DFT results

Calculations on F⁻ attack on Si(OH)3-CH2SiH3 (a cluster representing SiC or SiCO) with Si–C cleavage in water (6 additional explicit water molecules, 1 M etchant, associative mechanism) with ωB97M-V/SMD//B3LYP-D4 (remark: this method missed its lab check) yield a Gibbs energy of the reactant complex relative to the separated reactants (25 °C) of -2.5 kJ/mol, a Gibbs energy of the first transition state relative to the separated reactants (Si-F forms, 25 °C) of 44.0 kJ/mol, a Gibbs energy of the intermediate relative to the separated reactants (adduct, 25 °C) of 31.6 kJ/mol, a Gibbs energy of the second transition state relative to the separated reactants (Si-C breaks and H transfer, 25 °C) of 129.6 kJ/mol and a Gibbs energy of the product complex relative to the separated reactants (25 °C) of -67.0 kJ/mol.

Calculations on the aqueous cleavage of the Si-C bond of Si(OH)2F-CH2SiH3 (a cluster model of SiC or SiCO) by HF2⁻ (3 further explicit waters, etchant at 1 mol/L, associative path) with PBE0-D3(BJ)/SMD//B3LYP-D4 (remark: this method missed its lab check) yield a Gibbs energy of the reactant complex relative to the separated reactants (25 °C) of 6.1 kJ/mol, a Gibbs energy of the first transition state relative to the separated reactants (Si-F forms and H transfer, 25 °C) of 69.2 kJ/mol, a Gibbs energy of the intermediate relative to the separated reactants (adduct, 25 °C) of 27.7 kJ/mol, a Gibbs energy of the second transition state relative to the separated reactants (Si-C breaks and H transfer, 25 °C) of 140.6 kJ/mol and a Gibbs energy of the product complex relative to the separated reactants (25 °C) of -78.6 kJ/mol.

With PBE0-D3(BJ)/SMD//B3LYP-D4, we obtain for hydrolytic Si–O bond scission by water alone in aqueous Si(OH)3-OZr(OH)3 (a molecular model of zirconium silicate) (associative mechanism, in pure water, 3 extra water molecules treated explicitly) (remark: this method missed its lab check; includes the metal's uptake of water; the metal may hold too few waters; forms with a further bridge, which can be much lower, were left out) a Gibbs energy of the reactant complex relative to the separated reactants (25 °C) of -31.0 kJ/mol, a Gibbs energy of the first transition state relative to the separated reactants (Si-O forms and H transfer, 25 °C) of 47.7 kJ/mol, a Gibbs energy of the intermediate relative to the separated reactants (adduct, 25 °C) of 21.8 kJ/mol, a Gibbs energy of the second transition state relative to the separated reactants (Si-O breaks, 25 °C) of 37.3 kJ/mol and a Gibbs energy of the product complex relative to the separated reactants (25 °C) of -4.8 kJ/mol.

With LC-ωPBE-D3(BJ)/SMD//B3LYP-D4, we obtain for the cleavage of the Si–O bond by NH3 in water for the Si(OSiH3)3-OH cluster model of SiO2 (3 additional explicit water molecules, 1 M etchant, associative mechanism) (remark: this method missed its lab check) a Gibbs energy of the reactant complex relative to the separated reactants (25 °C) of 11.5 kJ/mol, a Gibbs energy of the first transition state relative to the separated reactants (Si-N forms, 25 °C) of 60.3 kJ/mol, a Gibbs energy of the first intermediate relative to the separated reactants (adduct, 25 °C) of 45.0 kJ/mol, a Gibbs energy of the second transition state relative to the separated reactants (Si-O forms, 25 °C) of 82.6 kJ/mol, a Gibbs energy of the second intermediate relative to the separated reactants (adduct, 25 °C) of 75.8 kJ/mol and a Gibbs energy of the third transition state relative to the separated reactants (3 H transfers, 25 °C) of 96.6 kJ/mol.

Calculations on the aqueous cleavage of the In-O bond of In(OH)2(H2O)-OZn(OH)(H2O)2 (a cluster model of an oxide of In, Ga, Zn or Sn, such as IGZO or ITO) by H3PO4 (explicit solvation by 3 further H2O, 1 mol dm⁻³ etchant, mechanism in which the metal first coordinates the new ligand) with ωB97M-V/C-PCM//B3LYP-D4 (remark: this method missed its lab check; includes the metal's uptake of water; the metal may hold too few waters; forms with a further bridge, which can be much lower, were left out) yield a Gibbs energy of the reactant complex relative to the separated reactants (25 °C) of -26.9 kJ/mol, a Gibbs energy of the first transition state relative to the separated reactants (In-O forms, 25 °C) of -19.0 kJ/mol, a Gibbs energy of the first intermediate relative to the separated reactants (with the bond whole and a new group other than water on the metal, 25 °C) of -72.2 kJ/mol, a Gibbs energy of the second intermediate relative to the separated reactants (with the bond whole and a new group other than water on the metal, 25 °C) of -42.6 kJ/mol, a Gibbs energy of the third transition state relative to the separated reactants (In-O breaks, 25 °C) of -33.1 kJ/mol and a Gibbs energy of the product complex relative to the separated reactants (25 °C) of -45.5 kJ/mol.

With PBE0-D3(BJ)/SMD//B3LYP-D4, we obtain for the aqueous cleavage of the Y-O bond of YCl2(H2O)-OY(OH)2(H2O) (a cluster model of Y2O3) by OH⁻ (3 further explicit waters, etchant at 1 mol/L, hydrolysis) (remark: this method missed its lab check; includes the metal's uptake of water; the metal may hold too few waters; forms with a further bridge, which can be much lower, were left out) a Gibbs energy of the reactant complex relative to the separated reactants (25 °C) of -77.0 kJ/mol and a Gibbs energy of the product complex relative to the separated reactants (25 °C) of -35.2 kJ/mol.

Calculations on the aqueous cleavage of the Si-H bond of Si(OSiH3)2(SiH3)-H (a cluster model of silicon's native oxide) by F⁻ (3 further explicit waters, etchant at 1 mol/L, associative path) with ωB97M-V/C-PCM//B3LYP-D4 (remark: this method missed its lab check) yield a Gibbs energy of the reactant complex relative to the separated reactants (25 °C) of 30.1 kJ/mol, a Gibbs energy of the intermediate relative to the separated reactants (adduct, 25 °C) of 15.0 kJ/mol, a Gibbs energy of the second transition state relative to the separated reactants (Si-H breaks and H transfer, 25 °C) of 73.3 kJ/mol and a Gibbs energy of the product complex relative to the separated reactants (25 °C) of -73.6 kJ/mol.

With LC-ωPBE-D3(BJ)/SMD//B3LYP-D4, we obtain for the aqueous reaction Zr(OH)3-NH2 + F⁻ (Zr–N cleavage, cluster model of an oxidized Zr nitride surface) (explicit solvation by 3 further H2O, 1 mol dm⁻³ etchant, mechanism in which the metal first coordinates the new ligand) (remark: this method missed its lab check; includes the metal's uptake of water; the metal may hold too few waters) a Gibbs energy of the reactant complex relative to the separated reactants (25 °C) of -76.6 kJ/mol, a Gibbs energy of the first transition state relative to the separated reactants (Zr-F forms, 25 °C) of -38.5 kJ/mol, a Gibbs energy of the intermediate relative to the separated reactants (with the bond whole and a new group other than water on the metal, 25 °C) of -106.5 kJ/mol, a Gibbs energy of the second transition state relative to the separated reactants (Zr-N breaks, 25 °C) of -65.9 kJ/mol and a Gibbs energy of the product complex relative to the separated reactants (25 °C) of -93.0 kJ/mol.

With ωB97M-V/C-PCM//B3LYP-D4, we obtain for the Si-C bond-breaking step in wet etching of low-k SiCOH (modeled by the Si(CH3)2(OH)-CH3 cluster) by aqueous HF2⁻ (microsolvated by 3 additional H2O, c(etchant) = 1 mol/L, direct path without an adduct) (remark: this method missed its lab check) a Gibbs energy of the reactant complex relative to the separated reactants (25 °C) of 24.3 kJ/mol, a Gibbs energy of the transition state relative to the separated reactants (Si-F forms, Si-C breaks and H transfer, 25 °C) of 168.7 kJ/mol and a Gibbs energy of the product complex relative to the separated reactants (25 °C) of -83.1 kJ/mol.

With r2SCAN-D4/SMD//B3LYP-D4, we obtain for Si-O bond breaking by acid hydrolysis (H3O⁺, aqueous) in the Si(CH3)3-OSiH3 cluster model of a low-dielectric-constant organosilicate (microsolvated by 3 additional H2O, c(etchant) = 1 mol/L, direct path without an adduct) (remark: this method missed its lab check; probably too high, as the hydronium must stay beside the bond) a Gibbs energy of the reactant complex relative to the separated reactants (25 °C) of 34.1 kJ/mol, a Gibbs energy of the transition state relative to the separated reactants (Si-O forms, Si-O breaks and 2 H transfers, 25 °C) of 101.2 kJ/mol and a Gibbs energy of the product complex relative to the separated reactants (25 °C) of 44.8 kJ/mol.

Calculations on the oxidation of the Ge-Ge bond in the SiGe cluster model Ge(SiH3)2(OH)-GeH3 by aqueous H2O2 (microsolvated by 3 additional waters, 1 mol/L etchant, concerted oxidation) with ωB97M-V/SMD//B3LYP-D4 (remark: this method missed its lab check) yield a Gibbs energy of the reactant complex relative to the separated reactants (25 °C) of 20.8 kJ/mol and a Gibbs energy of the product complex relative to the separated reactants (25 °C) of -346.9 kJ/mol.

With ωB97M-V/C-PCM//B3LYP-D4, we obtain for rupture of the Si–O bond of Si(OH)F2-OSiH3 (a molecular model of SiO2) on attack by acetic acid in water (3 additional explicit water molecules, 1 M etchant, associative mechanism) (remark: this method missed its lab check) a Gibbs energy of the reactant complex relative to the separated reactants (25 °C) of 19.2 kJ/mol, a Gibbs energy of the intermediate relative to the separated reactants (adduct, 25 °C) of 50.5 kJ/mol, a Gibbs energy of the second transition state relative to the separated reactants (Si-O breaks and 2 H transfers, 25 °C) of 75.9 kJ/mol and a Gibbs energy of the product complex relative to the separated reactants (25 °C) of 68.2 kJ/mol.